Calculated properties

1. Sr4Cu3Al in Pmm2: r2SCAN states at the Fermi level 0.73 per eV per atom
2. tetragonal Pt3Ge in I4/mcm, #140: r2SCAN states at the Fermi level per eV per atom of its element (Pt 5d) 0.19, states at the Fermi level per eV per atom of its element (Ge 4s) 0.020, states at the Fermi level per eV per atom of its element (Ge 4p) 0.041
3. tetragonal TiMnGeO6 in P42nm, #102: r2SCAN+U shifted to the HSE06 gap refractive index at 589 nm (across c) 2.47, refractive index at 589 nm (along c) 2.63
4. orthorhombic KCuCO3F in Pmc21, #26: HSE06 sizes of the largest moments within atomic spheres (Cu) 0.77 μB